DFT results

| crystal | space group | method | result |
|---|---|---|---|
| V2Ni2Ga | Cmmm | r²SCAN | mean atoms-in-molecules (AIM) basin volume for V 10.6 Å^3; mean atoms-in-molecules (AIM) basin volume for Ni 12.6 Å^3; mean atoms-in-molecules (AIM) basin volume for Ga 15.0 Å^3 |
| YNiGe3 | Cmmm | r²SCAN | mean atoms-in-molecules (AIM) basin volume for Y 15.5 Å^3; mean atoms-in-molecules (AIM) basin volume for Ni 14.3 Å^3; mean atoms-in-molecules (AIM) basin volume for Ge 19.8 Å^3 |
| Ba2RhGa3 | P63/mmc | r²SCAN | mean atoms-in-molecules (AIM) basin volume for Ba 26.7 Å^3; mean atoms-in-molecules (AIM) basin volume for Rh 24.1 Å^3; mean atoms-in-molecules (AIM) basin volume for Ga 23.2 Å^3 |
| C2H9Cl2N5 | P21/c | r²SCAN+rVV10 | mean atoms-in-molecules (AIM) basin volume for C 4.3 Å^3; mean atoms-in-molecules (AIM) basin volume for H 2.7 Å^3; mean atoms-in-molecules (AIM) basin volume for N 14.7 Å^3; mean atoms-in-molecules (AIM) basin volume for Cl 32.9 Å^3 |
| Sr2US4 | Pbam | r²SCAN+rVV10 | mean atoms-in-molecules (AIM) basin volume for Sr 19.1 Å^3; mean atoms-in-molecules (AIM) basin volume for U 19.9 Å^3; mean atoms-in-molecules (AIM) basin volume for S 32.0 Å^3 |
| Y2CS | P63/mmc | r²SCAN | mean atoms-in-molecules (AIM) basin volume for Y 14.3 Å^3; mean atoms-in-molecules (AIM) basin volume for C 21.1 Å^3; mean atoms-in-molecules (AIM) basin volume for S 27.1 Å^3 |
| Ba2GeTeSe5 | Cmc21 | r²SCAN+rVV10 | mean atoms-in-molecules (AIM) basin volume for Ba 27.2 Å^3; mean atoms-in-molecules (AIM) basin volume for Ge 18.2 Å^3; mean atoms-in-molecules (AIM) basin volume for Te 28.1 Å^3; mean atoms-in-molecules (AIM) basin volume for Se 33.8 Å^3 |
| V2Ru5P | Pbam | r²SCAN | mean atoms-in-molecules (AIM) basin volume for V 8.8 Å^3; mean atoms-in-molecules (AIM) basin volume for Ru 14.9 Å^3; mean atoms-in-molecules (AIM) basin volume for P 12.2 Å^3 |
| MnRhAs2 | Pmc21 | r²SCAN | mean atoms-in-molecules (AIM) basin volume for Mn 11.0 Å^3; mean atoms-in-molecules (AIM) basin volume for Rh 15.8 Å^3; mean atoms-in-molecules (AIM) basin volume for As 18.4 Å^3 |
| C12H14N4O3 | P-1 | r²SCAN+rVV10 | mean atoms-in-molecules (AIM) basin volume for C 9.2 Å^3; mean atoms-in-molecules (AIM) basin volume for H 6.3 Å^3; mean atoms-in-molecules (AIM) basin volume for O 15.1 Å^3; mean atoms-in-molecules (AIM) basin volume for N 13.0 Å^3 |
| MgCrIn5 | P4/mmm | r²SCAN | mean atoms-in-molecules (AIM) basin volume for Mg 7.5 Å^3; mean atoms-in-molecules (AIM) basin volume for Cr 16.1 Å^3; mean atoms-in-molecules (AIM) basin volume for In 28.6 Å^3 |
| NdPt4In | F-43m | r²SCAN | mean atoms-in-molecules (AIM) basin volume for Nd 17.4 Å^3; mean atoms-in-molecules (AIM) basin volume for Pt 19.1 Å^3; mean atoms-in-molecules (AIM) basin volume for In 18.1 Å^3 |
| PbIn2ThBr8 | P2/m | r²SCAN+rVV10 | mean atoms-in-molecules (AIM) basin volume for Pb 26.1 Å^3; mean atoms-in-molecules (AIM) basin volume for In 32.2 Å^3; mean atoms-in-molecules (AIM) basin volume for Th 21.5 Å^3; mean atoms-in-molecules (AIM) basin volume for Br 40.9 Å^3 |
| Fe2Ni3Pt3 | Pmmm | r²SCAN | mean atoms-in-molecules (AIM) basin volume for Fe 9.8 Å^3; mean atoms-in-molecules (AIM) basin volume for Ni 10.7 Å^3; mean atoms-in-molecules (AIM) basin volume for Pt 17.2 Å^3 |
| LaMg6Ga2 | P4/mmm | r²SCAN | mean atoms-in-molecules (AIM) basin volume for La 25.5 Å^3; mean atoms-in-molecules (AIM) basin volume for Mg 16.9 Å^3; mean atoms-in-molecules (AIM) basin volume for Ga 39.0 Å^3 |
| RbKWS4 | P21/m | r²SCAN+rVV10 | mean atoms-in-molecules (AIM) basin volume for Rb 28.0 Å^3; mean atoms-in-molecules (AIM) basin volume for K 20.8 Å^3; mean atoms-in-molecules (AIM) basin volume for W 15.1 Å^3; mean atoms-in-molecules (AIM) basin volume for S 34.3 Å^3 |
| Ba5Rh2Ag | I4/mcm | r²SCAN | mean atoms-in-molecules (AIM) basin volume for Ba 33.3 Å^3; mean atoms-in-molecules (AIM) basin volume for Rh 34.2 Å^3; mean atoms-in-molecules (AIM) basin volume for Ag 48.1 Å^3 |
| La3Rh2Pd2Ge4 | Immm | r²SCAN | mean atoms-in-molecules (AIM) basin volume for La 21.7 Å^3; mean atoms-in-molecules (AIM) basin volume for Rh 19.2 Å^3; mean atoms-in-molecules (AIM) basin volume for Pd 23.4 Å^3; mean atoms-in-molecules (AIM) basin volume for Ge 19.8 Å^3 |
| La5NiIn2 | Pbam | r²SCAN | mean atoms-in-molecules (AIM) basin volume for La 28.2 Å^3; mean atoms-in-molecules (AIM) basin volume for Ni 29.6 Å^3; mean atoms-in-molecules (AIM) basin volume for In 40.8 Å^3 |
| La2NiPtSi4 | Amm2 | r²SCAN | mean atoms-in-molecules (AIM) basin volume for La 21.0 Å^3; mean atoms-in-molecules (AIM) basin volume for Ni 14.2 Å^3; mean atoms-in-molecules (AIM) basin volume for Pt 22.8 Å^3; mean atoms-in-molecules (AIM) basin volume for Si 18.1 Å^3 |
| Fe4Rh2Pd2Pt | C2/m | r²SCAN | mean atoms-in-molecules (AIM) basin volume for Fe 10.9 Å^3; mean atoms-in-molecules (AIM) basin volume for Rh 16.1 Å^3; mean atoms-in-molecules (AIM) basin volume for Pd 15.0 Å^3; mean atoms-in-molecules (AIM) basin volume for Pt 17.9 Å^3 |
| Ca3Rh2As2 | Pbcm | r²SCAN | mean atoms-in-molecules (AIM) basin volume for Ca 14.1 Å^3; mean atoms-in-molecules (AIM) basin volume for Rh 24.4 Å^3; mean atoms-in-molecules (AIM) basin volume for As 27.9 Å^3 |
| CrAsSe3 | Pnma | r²SCAN+rVV10 | mean atoms-in-molecules (AIM) basin volume for Cr 10.6 Å^3; mean atoms-in-molecules (AIM) basin volume for As 20.7 Å^3; mean atoms-in-molecules (AIM) basin volume for Se 27.1 Å^3 |
| CrPTe | P213 | r²SCAN | mean atoms-in-molecules (AIM) basin volume for Cr 11.6 Å^3; mean atoms-in-molecules (AIM) basin volume for P 21.8 Å^3; mean atoms-in-molecules (AIM) basin volume for Te 27.6 Å^3 |
| Ag6SnF12 | R-3 | r²SCAN | mean atoms-in-molecules (AIM) basin volume for Ag 18.4 Å^3; mean atoms-in-molecules (AIM) basin volume for Sn 9.3 Å^3; mean atoms-in-molecules (AIM) basin volume for F 14.0 Å^3 |
| In4SnTe7 | Pmn21 | r²SCAN+rVV10 | mean atoms-in-molecules (AIM) basin volume for In 24.0 Å^3; mean atoms-in-molecules (AIM) basin volume for Sn 37.1 Å^3; mean atoms-in-molecules (AIM) basin volume for Te 44.7 Å^3 |
| Y6ZnSi2 | Immm | r²SCAN | mean atoms-in-molecules (AIM) basin volume for Y 22.2 Å^3; mean atoms-in-molecules (AIM) basin volume for Zn 38.6 Å^3; mean atoms-in-molecules (AIM) basin volume for Si 30.8 Å^3 |
| SrYCr2O8 | F222 | r²SCAN+U | mean atoms-in-molecules (AIM) basin volume for Sr 15.1 Å^3; mean atoms-in-molecules (AIM) basin volume for Y 12.6 Å^3; mean atoms-in-molecules (AIM) basin volume for Cr 7.3 Å^3; mean atoms-in-molecules (AIM) basin volume for O 15.7 Å^3 |
| C10H4BrFO3 | P212121 | r²SCAN+rVV10 | mean atoms-in-molecules (AIM) basin volume for C 8.9 Å^3; mean atoms-in-molecules (AIM) basin volume for H 5.9 Å^3; mean atoms-in-molecules (AIM) basin volume for O 16.3 Å^3; mean atoms-in-molecules (AIM) basin volume for Br 36.5 Å^3; mean atoms-in-molecules (AIM) basin volume for F 15.5 Å^3 |
| C7H12Cl2O | P-1 | r²SCAN+rVV10 | mean atoms-in-molecules (AIM) basin volume for C 8.2 Å^3; mean atoms-in-molecules (AIM) basin volume for H 6.4 Å^3; mean atoms-in-molecules (AIM) basin volume for O 18.2 Å^3; mean atoms-in-molecules (AIM) basin volume for Cl 30.4 Å^3 |
| Ti4WIr5 | P4/mmm | r²SCAN | mean atoms-in-molecules (AIM) basin volume for Ti 8.9 Å^3; mean atoms-in-molecules (AIM) basin volume for W 13.5 Å^3; mean atoms-in-molecules (AIM) basin volume for Ir 19.9 Å^3 |
| Nb8Fe2PdSb4 | I-42m | r²SCAN | mean atoms-in-molecules (AIM) basin volume for Nb 16.1 Å^3; mean atoms-in-molecules (AIM) basin volume for Fe 13.8 Å^3; mean atoms-in-molecules (AIM) basin volume for Pd 20.4 Å^3; mean atoms-in-molecules (AIM) basin volume for Sb 24.7 Å^3 |